Computed values

At the HSE06 hybrid DFT level, Li_Mg-Ga_Mg in rock-salt magnesium monoxide (charge -1, spin 1/2, about C2v symmetry, nucleus: Mg with 6 O at 2.02 to 2.11 Å, 4.36 Å from the atom with the most spin, mean of 2 alike) (remark: this charge is never the stable one; the isotropic part lacks core polarization) shows a smallest-magnitude principal value of the ²⁵Mg hyperfine tensor of -7.28 MHz, a magnesium-25 hyperfine interaction along the principal axis of second-strongest coupling of -7.28 MHz and a principal value of A(²⁵Mg) with the greatest magnitude of -8.30 MHz.
According to HSE06 hybrid DFT, Mg_Al-Ga_Al in alpha-aluminium oxide (charge +2, spin 3/2, about C1 symmetry, nucleus: Mg with 6 O at 1.89 to 2.22 Å, part of the defect, 3.25 Å from the atom with the most spin) (remark: the isotropic part lacks core polarization) has a smallest-magnitude principal value of the ²⁵Mg hyperfine tensor of -0.10 MHz, a magnesium-25 hyperfine interaction along the principal axis of second-strongest coupling of 0.12 MHz and a principal value of A(²⁵Mg) with the greatest magnitude of 0.12 MHz.
At the HSE06 hybrid DFT level, Mg_Al-Li_Al in wurtzite aluminium nitride [No. 186] (charge -1, spin 1, about Cs symmetry, nucleus: Mg with 4 N at 2.01 to 2.05 Å, part of the defect, 2.02 Å from the atom with the most spin) (remark: the isotropic part lacks core polarization) shows a smallest-magnitude principal value of the ²⁵Mg hyperfine tensor of 1.14 MHz, a magnesium-25 hyperfine interaction along the principal axis of second-strongest coupling of 2.03 MHz and a principal value of A(²⁵Mg) with the greatest magnitude of 2.13 MHz.
At the HSE06 hybrid DFT level, P_C-Mg_Si in 4H-carborundum (4H polytype, charge +1, spin 1, on the quasi-cubic site of C and the quasi-cubic site of Si, about Cs symmetry, nucleus: Mg with 4 C at 2.02 to 2.44 Å and 1 P at 2.36 Å, part of the defect, 2.11 Å from the atom with the most spin) (remark: the isotropic part lacks core polarization) shows a smallest-magnitude principal value of the ²⁵Mg hyperfine tensor of -0.35 MHz, a magnesium-25 hyperfine interaction along the principal axis of second-strongest coupling of -3.08 MHz and a principal value of A(²⁵Mg) with the greatest magnitude of -6.13 MHz.
At the HSE06 hybrid DFT level, Sn_Zn-Mg_Zn in wurtzite zinc monoxide [No. 186] (charge +1, spin 1/2, about Cs symmetry, nucleus: Mg with 4 O at 1.94 to 2.02 Å, part of the defect, 3.3 Å from the atom with the most spin) (remark: probably depends on the cell's size; the isotropic part lacks core polarization) shows a smallest-magnitude principal value of the ²⁵Mg hyperfine tensor of -2.80 MHz, a magnesium-25 hyperfine interaction along the principal axis of second-strongest coupling of -2.85 MHz and a principal value of A(²⁵Mg) with the greatest magnitude of -3.10 MHz.